Si$_{3}$H$_{8}$(ads) → SiH$_{3}$SiH$_{2}$SiH$_{2}$(ads) + H(ads) on C54 TiSi$_{2}$(111) (Si termination, N(CH$_{3}$)$_{2}$ precoverage 3.7 nm⁻²) (1.36 nm² cell) was studied in RPBE//rev-vdW-DF2 (remark: the surface itself rearranges; the layer rearranges into a higher form than its reference, and a lower one may exist; it binds differently on the clean surface), where its transition-state destabilisation relative to the clean surface, both energies referenced to the gas (positive = less stable) equals 1.52 eV.
Within HSE, a vacancy of Be next to a vacancy of Be in wurtzite BeO [P63mc] (in its lowest form at each charge) (remark: the spin is unsure; not checked against measurements) is found to have a charge-state transition level (0/−1) referenced to the VBM of 1.82 eV, a pressure dependence of the (0/-1) level above E$_{V}$, d(E$_{T}$ − E$_{V}$)/dP of 2 meV/GPa and a pressure coefficient of the (0/-1) transition level relative to the conduction band, as depth below the CBM of 48 meV/GPa.
Within RPBE on rescaled r2SCAN geometries, the V_Co–He complex in cobalt silicide (CoSi$_{2}$) [Fm-3m, #225] (He next to 8 Si and 5 Co) (remark: not checked against measurements; a site further from the vacancy may bind it more) is found to have a ZPE-uncorrected E$_{bind}$(He_i–vacancy) with attraction taken as positive of -0.05 eV and a He–vacancy binding energy (relative to interstitial He, positive for attraction, with r2SCAN ZPE correction) of -0.05 eV.
anatase-type TiO$_{2}$ with Ti-site co-doping by 3 V and 1 Li per 16 formula units (lowest arrangement found, stress-free, space group P1, the ideal anatase cell's axes a ≤ b) was studied in r2SCAN+rVV10 (remark: not checked against measurements), where its a-axis length equals 3.765 Å, its cell length b equals 3.787 Å, its c equals 9.403 Å, its formula-unit volume equals 33.52 Å³ and its largest deviation of α, β or γ from 90° equals 0.5 °.